DFT results

Task: estimate the r2SCAN result for La2AgIn2 (C2/m).
Answer: E_f -0.56 eV atom⁻¹

Q: What does r2SCAN give for Na2BeSnAs2 (P3m1)?
A: The E_f is -0.45 eV atom⁻¹.

Q: What does r2SCAN+rVV10 give for C4H6N4O4 (P-1)?
A: The E_f is -0.53 eV atom⁻¹.

Task: estimate the r2SCAN+U result for K6Co2O7 (P21/c).
Answer: E_f -1.46 eV atom⁻¹

Task: estimate the r2SCAN result for Ca4Al2Sn5 (P2/m).
Answer: E_f -0.49 eV atom⁻¹

Q: What does r2SCAN+rVV10 give for C12H12BBrCdN8 (P4/n)?
A: The E_f is -0.15 eV atom⁻¹.

Task: estimate the r2SCAN result for TlPdRhF6 (P312).
Answer: E_f -1.71 eV atom⁻¹

Task: estimate the r2SCAN+rVV10 result for BiSb2As (R3m).
Answer: E_f 0.05 eV atom⁻¹

Task: estimate the r2SCAN result for Sc3Pt4Si4 (Immm).
Answer: E_f -1.15 eV atom⁻¹

Q: What does r2SCAN give for NaBaZr2F11 (I41/a)?
A: The E_f is -4.01 eV atom⁻¹.

Q: What does r2SCAN give for VMo3Rh6 (P21/m)?
A: The E_f is -0.27 eV atom⁻¹.

Task: estimate the r2SCAN result for Y2Pt3Ga9 (C2/c).
Answer: E_f -0.71 eV atom⁻¹

Task: estimate the r2SCAN+U result for CoPtTeO6 (P42nm).
Answer: E_f -1.09 eV atom⁻¹

Q: What does r2SCAN give for LaFeHf2N4 (Cmcm)?
A: The E_f is -1.50 eV atom⁻¹.

Q: What does r2SCAN give for Na2PaTiS4 (P2/m)?
A: The E_f is -1.69 eV atom⁻¹.

Task: estimate the r2SCAN result for Cu2C2N3H2Br2 (C2/c).
Answer: E_f -0.11 eV atom⁻¹

Task: estimate the r2SCAN+U result for ZnNpF6 (Fm-3m).
Answer: E_f -3.40 eV atom⁻¹

Q: What does r2SCAN give for Mg2Zr2Pd3 (R3m)?
A: The E_f is -0.55 eV atom⁻¹.

Q: What does r2SCAN give for Pd2PtZn5 (I4/mmm)?
A: The E_f is -0.48 eV atom⁻¹.

Q: What does r2SCAN give for Sc2MnNiGa4 (Amm2)?
A: The E_f is -0.56 eV atom⁻¹.

Q: What does r2SCAN give for La2YbH8 (Immm)?
A: The E_f is -0.69 eV atom⁻¹.

Task: estimate the r2SCAN+U result for Na3Y2CrO6 (C2/m).
Answer: E_f -2.78 eV atom⁻¹

Q: What does r2SCAN+U give for La2FeSnO6 (R-3)?
A: The E_f is -2.81 eV atom⁻¹.

Task: estimate the r2SCAN result for Mn2Pt6Zn (P42/mnm).
Answer: E_f -0.52 eV atom⁻¹

Task: estimate the r2SCAN result for Sc5TiAl4 (P4/mmm).
Answer: E_f -0.37 eV atom⁻¹

Q: What does r2SCAN give for YCuGe2 (P21/m)?
A: The E_f is -0.54 eV atom⁻¹.

Q: What does r2SCAN+rVV10 give for LiTlPo (P4/nmm)?
A: The E_f is -0.60 eV atom⁻¹.

Q: What does r2SCAN+U give for Cd2CoNpO6 (P21/c)?
A: The E_f is -1.97 eV atom⁻¹.

Q: What does r2SCAN give for LaMgAu4In2 (R-3m)?
A: The E_f is -0.61 eV atom⁻¹.

Task: estimate the r2SCAN+rVV10 result for C16H36Cu2F12N6O4P2 (P-1).
Answer: E_f -0.77 eV atom⁻¹

Task: estimate the r2SCAN+U result for KNi2(SeO4)2(OH)·H2O (Cm).
Answer: E_f -1.20 eV atom⁻¹

Task: estimate the r2SCAN result for Mg3Pt12Ga (P4/mmm).
Answer: E_f -0.58 eV atom⁻¹